r²SCAN gives tetragonal CdIn5Ga4 (P4/mmm, no. 123) a minimum In–Ga interatomic distance of 3.11 Å and a closest Cd–Cd contact distance of 3.23 Å.

r²SCAN predicts that ZrVRh6 (P4/mmm) has a closest Rh–Rh contact distance of 2.64 Å, a minimum V–Rh interatomic distance of 2.64 Å and a minimum Zr–Rh interatomic distance of 2.72 Å.

r²SCAN predicts that BaPd2H4 (I41/a) has a minimum Pd–H interatomic distance of 1.73 Å and a minimum Ba–H interatomic distance of 2.67 Å.

r²SCAN predicts that monoclinic Ca2LuRuO6 (P21/c, no. 14) has a minimum Ru–O interatomic distance of 1.95 Å, a minimum Lu–O interatomic distance of 2.17 Å and a minimum Ca–O interatomic distance of 2.33 Å.

r2SCAN+rVV10 predicts that monoclinic LiPaCl5 (C2/c, no. 15) has a minimum Li–Cl interatomic distance of 2.36 Å and a minimum Pa–Cl interatomic distance of 2.61 Å.

r2SCAN+rVV10 gives Rb3AgHg2Cl9 (P-3m1) a minimum Ag–Cl interatomic distance of 2.56 Å, a minimum Hg–Cl interatomic distance of 2.59 Å and a minimum Rb–Cl interatomic distance of 3.64 Å.

r2SCAN+rVV10 gives monoclinic AsSe2 (C2/m, no. 12) a closest Se–Se contact distance of 2.36 Å and a minimum As–Se interatomic distance of 2.39 Å.

r²SCAN gives tetragonal Y2Rh5Zn2Sn (P4/mbm, no. 127) a minimum Rh–Zn interatomic distance of 2.47 Å, a minimum Y–Zn interatomic distance of 2.76 Å and a minimum Rh–Sn interatomic distance of 2.77 Å.

r²SCAN gives tetragonal Cu4AgAu5 (P4/mmm, no. 123) a minimum Cu–Au interatomic distance of 2.68 Å and a closest Ag–Ag contact distance of 2.88 Å.

r²SCAN gives orthorhombic Mg2Rh2B (Cmmm, no. 65) a minimum Rh–B interatomic distance of 2.04 Å and a minimum Mg–B interatomic distance of 2.39 Å.

r²SCAN predicts that Mg2PtIn (P4/mmm) has a minimum Mg–Pt interatomic distance of 2.72 Å and a closest In–In contact distance of 3.09 Å.

r²SCAN gives orthorhombic Np3Se5 (Pnma, no. 62) a minimum Np–Se interatomic distance of 2.81 Å.

r²SCAN predicts that Ti3CrCo2 (P4/mmm) has a minimum Ti–Co interatomic distance of 2.57 Å and a minimum Ti–Cr interatomic distance of 2.63 Å.

r2SCAN+U predicts that MgZnNiTi3O9 (P3) has a minimum Ti–O interatomic distance of 1.87 Å, a minimum Zn–O interatomic distance of 2.01 Å, a minimum Mg–O interatomic distance of 2.05 Å and a minimum Ni–O interatomic distance of 2.06 Å.

r²SCAN predicts that triclinic Ba2Ir7O18 (P-1, no. 2) has a minimum Ir–O interatomic distance of 1.87 Å and a minimum Ba–O interatomic distance of 2.71 Å.

r2SCAN+U predicts that monoclinic Li3PuCl7 (Cm, no. 8) has a minimum Li–Cl interatomic distance of 2.29 Å and a minimum Pu–Cl interatomic distance of 2.60 Å.

r²SCAN gives VMn5Ga2 (I4/mmm) a closest Mn–Mn contact distance of 2.64 Å, a minimum V–Mn interatomic distance of 2.64 Å and a minimum Mn–Ga interatomic distance of 2.66 Å.

r²SCAN gives monoclinic Ag3HfBr2F6 (C2/m, no. 12) a minimum Hf–F interatomic distance of 2.00 Å, a minimum Ag–F interatomic distance of 2.42 Å and a minimum Ag–Br interatomic distance of 2.58 Å.

r2SCAN+rVV10 gives monoclinic RbPuI6 (C2/m, no. 12) a minimum Pu–I interatomic distance of 2.96 Å and a minimum Rb–I interatomic distance of 3.82 Å.

r2SCAN+rVV10 predicts that triclinic zirconium diiodide (ZrI2) (P-1, no. 2) has a minimum Zr–I interatomic distance of 2.86 Å.

r²SCAN predicts that tetragonal NiPt5P (P4/mmm, no. 123) has a minimum Pt–P interatomic distance of 2.43 Å and a minimum Ni–Pt interatomic distance of 2.74 Å.

r²SCAN predicts that orthorhombic CaYRh6B4 (Pmmm, no. 47) has a minimum Rh–B interatomic distance of 2.16 Å, a closest Ca–Ca contact distance of 2.94 Å and a closest Y–Y contact distance of 2.94 Å.

r2SCAN+U+rVV10 predicts that monoclinic Cu3(TeO3)2Cl2 (C2/m, no. 12) has a minimum Te–O interatomic distance of 1.84 Å, a minimum Cu–O interatomic distance of 1.90 Å and a minimum Cu–Cl interatomic distance of 2.30 Å.

r²SCAN predicts that Ca2Ni2Au (Immm) has a closest Ni–Ni contact distance of 2.37 Å, a minimum Ni–Au interatomic distance of 2.59 Å and a minimum Ca–Ni interatomic distance of 2.92 Å.

r²SCAN gives V3IrPt2 (Imma) a minimum V–Ir interatomic distance of 2.65 Å, a minimum V–Pt interatomic distance of 2.69 Å and a closest Pt–Pt contact distance of 2.70 Å.

r2SCAN+rVV10 predicts that monoclinic CsRb2K3Cl6 (C2/m, no. 12) has a minimum K–Cl interatomic distance of 3.09 Å, a minimum Rb–Cl interatomic distance of 3.27 Å and a minimum Cs–Cl interatomic distance of 3.37 Å.

r²SCAN gives hexagonal ZrRh6Si4 (P-6m2, no. 187) a minimum Rh–Si interatomic distance of 2.36 Å and a minimum Zr–Rh interatomic distance of 2.99 Å.

r2SCAN+rVV10 predicts that triclinic HgPSeS2 (P-1, no. 2) has a minimum P–S interatomic distance of 1.97 Å, a minimum P–Se interatomic distance of 2.23 Å and a minimum Hg–S interatomic distance of 2.45 Å.

r²SCAN predicts that cubic Ba2HfIrO6 (Fm-3m, no. 225) has a minimum Ir–O interatomic distance of 2.02 Å, a minimum Hf–O interatomic distance of 2.07 Å and a minimum Ba–O interatomic distance of 2.89 Å.

r²SCAN predicts that orthorhombic TiIr2 (Cmmm, no. 65) has a minimum Ti–Ir interatomic distance of 2.65 Å.

r2SCAN+rVV10 gives olivine-type Mn2SnSe4 a minimum Sn–Se interatomic distance of 2.51 Å and a minimum Mn–Se interatomic distance of 2.62 Å.

r²SCAN predicts that monoclinic SrPd3Bi2 (C2/m, no. 12) has a minimum Pd–Bi interatomic distance of 2.72 Å, a closest Pd–Pd contact distance of 2.75 Å and a minimum Sr–Pd interatomic distance of 3.12 Å.